Simulation summary

[WC] orthorhombic Mo₃Ti (space group Cmmm), (010) facet, 6.7 Å slab: DOS within ~0.2 eV of EF = 1.280 states/eV per atom
[HISS] La6RhCo2 (space group P-31m): DOS within ~0.2 eV of EF = 0.735 states/eV per atom